Calculated properties

DFT-PBEsol predicts that HfPdGa2 in P4/mmm, No. 123 has a resistivity ρ at 300 K of 20 μΩ·cm.

DFT-PBEsol predicts that γ-Nb4N3 has a resistivity ρ at 300 K of 27 μΩ·cm. When NbN0.75 (alloy) is measured, the resistivity is 109 μΩ cm (300 K).

DFT-PBEsol predicts that HfZr4MoN6 in P3m1, No. 156 has a resistivity ρ at 300 K of 129 μΩ·cm.

DFT-PBEsol gives Ba2CuZn in R3m a resistivity ρ at 300 K of 35 μΩ·cm.

DFT-r2SCAN predicts that NbGeAs in P4/nmm, No. 129 has a resistivity ρ at 300 K of 66 μΩ·cm.

DFT-r2SCAN gives NbTa2Mo in Fm-3m, No. 225 (at the lattice parameters of NbW2Mo) a resistivity ρ at 300 K of 9 μΩ·cm.

DFT-r2SCAN gives ZrMoN2 in Amm2, No. 38 (remark: doubtful) a resistivity ρ at 300 K of 45 μΩ·cm.

DFT-r2SCAN predicts that CuSn2 in Fm-3m, No. 225 has a resistivity ρ at 300 K of 8 μΩ·cm.

DFT-PBEsol predicts that Ru3Rh2Al5 in P2/m (on the lattice of Ru3Ni2Al5) has a resistivity ρ at 300 K of 9 μΩ·cm.

DFT-r2SCAN gives RuNi3Si8 in Pm-3m, No. 221 ((001) plane strained biaxially by +1.6%) a resistivity ρ at 300 K of 16 μΩ·cm.

DFT-r2SCAN gives HfScZn2 in Fm-3m a resistivity ρ at 300 K of 35 μΩ·cm.

DFT-PBEsol predicts that HfZr4Ga in P4/mmm, No. 123 has a resistivity ρ at 300 K of 52 μΩ·cm.

DFT-r2SCAN gives Ti2AlC in R3m, No. 160 a resistivity ρ at 300 K of 14 μΩ·cm. Measurements on Ti2AlC (MAX phase) find a resistivity of 36 μΩ cm (300 K, residual resistivity ratio 4.9).

DFT-r2SCAN gives ScZr3Sn2 in P-4m2 a resistivity ρ at 300 K of 70 μΩ·cm.

DFT-PBEsol predicts that ScHfIrCu in F-43m, No. 216 has a resistivity ρ at 300 K of 36 μΩ·cm.

DFT-PBEsol gives HfCuGe in P4/nmm, No. 129 a resistivity ρ at 300 K of 12 μΩ·cm.

DFT-r2SCAN predicts that MgSr2Zn in P4/mmm, No. 123 has a resistivity ρ at 300 K of 29 μΩ·cm.

DFT-PBEsol gives Lu2ZrN3 in P-3m1 (on the lattice of Y2ZrN3) a resistivity ρ at 300 K of 24 μΩ·cm.

DFT-r2SCAN predicts that Ti3VC2P2 in P3m1, No. 156 has a resistivity ρ at 300 K of 43 μΩ·cm.

DFT-PBEsol predicts that Zr4InB2Se in P-6m2 has a resistivity ρ at 300 K of 46 μΩ·cm.

DFT-r2SCAN predicts that TiRh2Zn in Pmmm, No. 47 has a resistivity ρ at 300 K of 19 μΩ·cm.

DFT-PBEsol predicts that ScZnGa5 in P4/mmm, No. 123 has a resistivity ρ at 300 K of 22 μΩ·cm.

DFT-r2SCAN predicts that WP2 in C2/m, No. 12 has a resistivity ρ at 300 K of 50 μΩ·cm.

DFT-PBEsol gives HfTiNS in R3m, No. 160 a resistivity ρ at 300 K of 28 μΩ·cm.

DFT-PBEsol gives Y3RhIn2Al3 in P-62m a resistivity ρ at 300 K of 27 μΩ·cm.

DFT-PBEsol predicts that Ti3V3C4Si2 in P3m1, No. 156 (at the lattice parameters of Ti3Ta3C4Si2) has a resistivity ρ at 300 K of 36 μΩ·cm.

DFT-r2SCAN predicts that AgAl4 in C2/m (on the lattice of AgZn4) has a resistivity ρ at 300 K of 4 μΩ·cm.

DFT-PBEsol predicts that fcc Pd has a resistivity ρ at 300 K of 8 μΩ·cm. As measured, it has a resistivity of 10.8 μΩ cm (bulk value).

DFT-r2SCAN gives CaSc2AlO in P4/mmm, No. 123 a resistivity ρ at 300 K of 32 μΩ·cm.

DFT-PBEsol predicts that BaSrPtGa in R3m, No. 160 (remark: doubtful) has a resistivity ρ at 300 K of 59 μΩ·cm.

DFT-PBEsol predicts that BaNbCuAs2 in I-4m2, No. 119 has a resistivity ρ at 300 K of 112 μΩ·cm.

DFT-r2SCAN gives Nb2V2CN3 in P3m1, No. 156 a resistivity ρ at 300 K of 67 μΩ·cm.